[PBE] Nb₃UB₆ (Amm2, #38): total magnetic moment per atom = 0.00 Bohr magnetons per atom
[HSE06] Lu2BiOF7 (Cm): total magnetic moment per atom = 0.00 Bohr magnetons per atom
[r2SCAN] ordered Na₀.₅Li₁.₅PtBi (Pmm2, #25): total magnetic moment per atom = 0.00 Bohr magnetons per atom
[r²SCAN+rVV10] La₂Tl₃Br₁₂Cl₃ (R32, #155): total magnetic moment per atom = 0.00 Bohr magnetons per atom
[r²SCAN+rVV10] TiCs₂S₃ (Cmcm, #63): total magnetic moment per atom = 0.00 Bohr magnetons per atom
[HSE06] NbRbF₆ (Fm3̄m, #225): total magnetic moment per atom = 0.00 Bohr magnetons per atom
[r²SCAN+rVV10] CrSbS (P2₁3, #198): total magnetic moment per atom = 1.00 Bohr magnetons per atom
[r²SCAN+U] CoMgO₂ (I4̄2d, #122): total magnetic moment per atom = 0.00 Bohr magnetons per atom
[PBE+U] Cs₃MnO₅Se (P1̄, #2): total magnetic moment per atom = 0.00 Bohr magnetons per atom
[r2SCAN] Ca2Co2O5 (Ima2): total magnetic moment per atom = 0.18 Bohr magnetons per atom
[r²SCAN+U] V₂NaF₆ (P4/nbm, #125) (remark: the magnetic order is undecided): total magnetic moment per atom = 0.56 Bohr magnetons per atom
[PBE] ZnAg₂Zr (Fm3̄m, #225): total magnetic moment per atom = 0.00 Bohr magnetons per atom
[r²SCANh] RbOsCl6 (R-3): total magnetic moment per atom = 0.00 Bohr magnetons per atom
[r²SCAN+rVV10] PbSr₂ (Pnma, #62): total magnetic moment per atom = 0.00 Bohr magnetons per atom
[r2SCAN] MgCaLi₂N₂ (P2₁/m, #11): total magnetic moment per atom = 0.00 Bohr magnetons per atom
[r2SCAN] IrBiS (P2₁3, #198): total magnetic moment per atom = 0.00 Bohr magnetons per atom